Computed values

We ran LC-ωPBE-D3(BJ)/SMD//B3LYP-D4 on the aqueous cleavage of the In-P bond of InCl2(H2O)-PH2 (a cluster model of InP) by OH⁻ (3 further explicit waters, etchant at 1 mol/L, hydrolysis) (remark: this method missed its lab check; the metal has fewer neighbors than in many solids, so may react far more easily than its film; the metal may hold too few waters; ωB97M-V's barriers on metals are below measured ones) and found that its Gibbs energy barrier at 25 °C (largest rise from the reactants or any minimum reached first) is 90.9 kJ/mol and its log10 of the Eyring rate per bond in s⁻¹ (25 °C, 1 mol/L of etchant) is -3.1.
When the aqueous cleavage of the Ge-Si bond of Ge(SiH3)(OH)2-SiH3 (a cluster model of SiGe) by HF2⁻ with NH4⁺ (3 further explicit waters, etchant at 1 mol/L, its parts already together, associative path) is calculated with ωB97M-V/C-PCM//B3LYP-D4 (remark: this method missed its lab check; ωB97M-V's barriers for Ge and SiGe are far above those from measured etch rates), the Gibbs energy barrier at 25 °C (largest rise from the reactants or any minimum reached first) is 133.1 kJ/mol and the log10 of the Eyring rate per bond in s⁻¹ (25 °C, 1 mol/L of preassociated etchant) is -10.5.
When the aqueous oxidation of the Ge-H bond of GeH(GeH3)2-H (a cluster model of germanium) by HO2⁻ (3 further explicit waters, etchant at 1 mol/L, one-step oxidation) is calculated with r2SCAN-D4/SMD//B3LYP-D4 (remark: this method missed its lab check; B3LYP-D4 and ωB97M-V disagree, so the saddle may be misplaced; ωB97M-V's barriers for Ge and SiGe are far above those from measured etch rates), the Gibbs energy barrier at 25 °C (largest rise from the reactants or any minimum reached first) is 73.7 kJ/mol and the log10 of the Eyring rate per bond in s⁻¹ (25 °C, 1 mol/L of etchant) is -0.1.
When the wet-etch step in which liquid water breaks the Si-H bond of the silicon model cluster SiH$_{2}$(SiH$_{3}$)-H (3 further explicit waters, in pure water, an alternative to the lowest path found, associative path) is calculated with ωB97M-V/SMD//B3LYP-D4 (remark: this method missed its lab check), the Gibbs energy barrier at 25 °C (largest rise from the reactants or any minimum reached first) is 135.1 kJ/mol.
We ran LC-ωPBE-D3(BJ)/SMD//B3LYP-D4 on the reaction of the H$_{2}$PO$_{4}$⁻ anion with Ga(OH)$_{2}$(H$_{2}$O)–NHGa(OH)$_{2}$(H$_{2}$O) (model compound for GaN) that cleaves the Ga–N linkage in water (3 further explicit waters, etchant at 1 mol/L, a path on which the metal first binds the new group) (remark: this method missed its lab check; the metal has fewer neighbors than in many solids, so may react far more easily than its film; the metal may hold too few waters; ωB97M-V's barriers on metals are below measured ones; forms with a further bridge, which can be much lower, were left out) and found that its Gibbs energy barrier at 25 °C (largest rise from the reactants or any minimum reached first) is 63.9 kJ/mol and its log10 of the Eyring rate per bond in s⁻¹ (25 °C, 1 mol/L of etchant) is 1.6.
When Si-O bond breaking by H$_{2}$O$_{2}$(aq), without O-O scission, in SiO$_{2}$ modeled as a Si(OSiH$_{3}$)$_{2}$(OH)-OSiH$_{3}$ cluster (3 further explicit waters, etchant at 1 mol/L, associative path) is calculated with r2SCAN-D4/SMD//B3LYP-D4 (remark: this method missed its lab check), the Gibbs energy barrier at 25 °C (largest rise from the reactants or any minimum reached first) is 81.0 kJ/mol and the log10 of the Eyring rate per bond in s⁻¹ (25 °C, 1 mol/L of etchant) is -1.4.
When Si–N scission by OH⁻(aq) at Si(OH)$_{2}$-NH in cyclo-Si(OH)$_{2}$NH(SiH$_{2}$NH) (Si3N4 cluster model) (3 further explicit waters, etchant at 1 mol/L, an alternative to the lowest path found, direct path with no adduct) is calculated with LC-ωPBE-D3(BJ)/SMD//B3LYP-D4 (remark: this method missed its lab check; ωB97M-V's Si-N barriers are far below those from measured etch rates), the Gibbs energy barrier at 25 °C (largest rise from the reactants or any minimum reached first) is 53.6 kJ/mol.
We ran ωB97M-V/C-PCM//B3LYP-D4 on hydrolytic Si–N scission mediated by aqueous H$_{2}$SO$_{4}$ in a Si(NHSiH$_{3}$)$_{2}$(OH)-NHSiH$_{3}$ cluster representing silicon nitride (3 further explicit waters, etchant at 1 mol/L, its parts already together, associative path) (remark: this method missed its lab check; ωB97M-V's Si-N barriers are far below those from measured etch rates) and found that its Gibbs energy barrier at 25 °C (largest rise from the reactants or any minimum reached first) is 33.5 kJ/mol and its log10 of the Eyring rate per bond in s⁻¹ (25 °C, 1 mol/L of preassociated etchant) is 6.9.
We ran ωB97M-V/SMD//B3LYP-D4 on the reaction of the OH⁻ anion with In(OH)F(H$_{2}$O)–NHIn(OH)$_{2}$(H$_{2}$O) (model compound for InN) that cleaves the In–N linkage in water (3 further explicit waters, etchant at 1 mol/L, hydrolysis) (remark: this method missed its lab check; the metal has fewer neighbors than in many solids, so may react far more easily than its film; the metal may hold too few waters; ωB97M-V's barriers on metals are below measured ones; forms with a further bridge, which can be much lower, were left out) and found that its Gibbs energy barrier at 25 °C (largest rise from the reactants or any minimum reached first) is 60.4 kJ/mol and its log10 of the Eyring rate per bond in s⁻¹ (25 °C, 1 mol/L of etchant) is 2.2.
We ran DLPNO-CCSD(T)/CBS//B3LYP-D4 plus ωB97M-V/SMD solvation on Si-N bond breaking by acid hydrolysis (H$_{3}$O⁺ in water, Si3N4 cluster model Si(NH$_{2}$)$_{3}$-N(SiH$_{3}$)$_{2}$) (3 further explicit waters, etchant at 1 mol/L, associative path) (remark: this method missed its lab check; probably overstates the barrier, as another protonated group would leave first; ωB97M-V's Si-N barriers are far below those from measured etch rates) and found that its Gibbs energy barrier at 25 °C (largest rise from the reactants or any minimum reached first) is 85.8 kJ/mol and its log10 of the Eyring rate per bond in s⁻¹ (25 °C, 1 mol/L of etchant) is -2.2.
We ran ωB97M-V/C-PCM//B3LYP-D4 on Si-O bond breaking by H$_{2}$O$_{2}$(aq), without O-O scission, in SiO$_{2}$ modeled as a Si(OH)F$_{2}$-OSiH$_{3}$ cluster (3 further explicit waters, etchant at 1 mol/L, an alternative to the lowest path found, associative path) (remark: this method missed its lab check) and found that its Gibbs energy barrier at 25 °C (largest rise from the reactants or any minimum reached first) is 69.8 kJ/mol.
When Si-H bond cleavage in Si(GeH$_{3}$)$_{2}$(OH)-H (SiGe cluster model) by aqueous HF$_{2}$⁻ (3 further explicit waters, etchant at 1 mol/L, associative path) is calculated with r2SCAN-D4/SMD//B3LYP-D4 (remark: this method missed its lab check), the Gibbs energy barrier at 25 °C (largest rise from the reactants or any minimum reached first) is 47.2 kJ/mol and the log10 of the Eyring rate per bond in s⁻¹ (25 °C, 1 mol/L of etchant) is 4.5.
We ran ωB97M-V/SMD//B3LYP-D4 on the rupture of the Si–N linkage of Si(OH)$_{2}$F–NHSiH$_{3}$ (a molecular model of silicon nitride) by HF and H$_{3}$O⁺ acting together in water (3 further explicit waters, etchant at 1 mol/L, its parts already together, associative path) (remark: this method missed its lab check; ωB97M-V's Si-N barriers are far below those from measured etch rates) and found that its Gibbs energy barrier at 25 °C (largest rise from the reactants or any minimum reached first) is 37.6 kJ/mol and its log10 of the Eyring rate per bond in s⁻¹ (25 °C, 1 mol/L of preassociated etchant) is 6.2.
When the Ge–H bond-breaking reaction between the OH⁻ anion and the Ge model cluster GeH(GeH$_{3}$)$_{2}$-H with water as solvent (4 further explicit waters, etchant at 1 mol/L, direct path with no adduct) is calculated with ωB97M-V/C-PCM//B3LYP-D4 (remark: this method missed its lab check; ωB97M-V's barriers for Ge and SiGe are far above those from measured etch rates), the Gibbs energy barrier at 25 °C (largest rise from the reactants or any minimum reached first) is 126.6 kJ/mol and the log10 of the Eyring rate per bond in s⁻¹ (25 °C, 1 mol/L of etchant) is -9.4.
We ran ωB97M-V/SMD//B3LYP-D4 on the aqueous cleavage of the Si-C bond of Si(OH)3-CH2OH (a cluster model of a low-k film, as made or after a plasma) by water (3 further explicit waters, in pure water, an alternative to the lowest path found, associative path) (remark: this method missed its lab check) and found that its Gibbs energy barrier at 25 °C (largest rise from the reactants or any minimum reached first) is 169.3 kJ/mol.
When the F⁻-assisted aqueous reaction SiF$_{3}$-NHSiH$_{3}$ + H2O (Si–N cleavage, silicon nitride cluster model) (3 further explicit waters, etchant at 1 mol/L, an alternative to the lowest path found, associative path) is calculated with PBE0-D3(BJ)/SMD//B3LYP-D4 (remark: this method missed its lab check; ωB97M-V's Si-N barriers are far below those from measured etch rates), the Gibbs energy barrier at 25 °C (largest rise from the reactants or any minimum reached first) is 27.0 kJ/mol.